DFT results

When an N vacancy with added 2 H near the interface of SiO2 on the polar faces of Al0.25Ga0.75N (1.3 Å into the Al0.25Ga0.75N from interface 1, the metal face, (0001), of Al0.25Ga0.75N against SiO2) is calculated with DFT (r2SCAN) (remark: one site in one model; shallow levels aren't counted; the passivant doesn't stay bonded at the defect; the defect moves or rebonds away from this site; includes a wider rearrangement of the stack; its depth differs with its charge), the stable charge with the Fermi level at the VBM of Al0.25Ga0.75N is 3 e and the stable charge with the Fermi level at the CBM of Al0.25Ga0.75N is -1 e.

When interstitial H near the interface of Al2O3 on Al0.25Ga0.75N(0001) (0.9 Å into the Al0.25Ga0.75N from interface 2, the N face, (000-1), of Al0.25Ga0.75N against Al2O3, bonded to 1 N at charge +1, bonded to 2 Al at charge -1) is calculated with hybrid DFT (HSE06) (remark: one site in one model; shallow levels aren't counted; its depth differs with its charge), the stable charge with the Fermi level at the VBM of Al0.25Ga0.75N is 1 e and the stable charge with the Fermi level at the CBM of Al0.25Ga0.75N is -1 e.

When an interfacial N dangling bond backed by two Ga and one Al, with F added, in Si3N4 on the polar faces of Al0.25Ga0.75N (1.1 Å deep in Al0.25Ga0.75N, interface 2, N-face (000-1) Al0.25Ga0.75N/Si3N4) is calculated with HISS (remark: one site in one model; shallow levels aren't counted; a lower structure may be missing; the passivant doesn't stay bonded at the defect; the defect moves or rebonds away from this site; a nearby site is lower; a lower state of another sort isn't counted; its depth differs with its charge), the stable charge with the Fermi level at the VBM of Al0.25Ga0.75N is 0.00 e and the stable charge with the Fermi level at the CBM of Al0.25Ga0.75N is -2 e.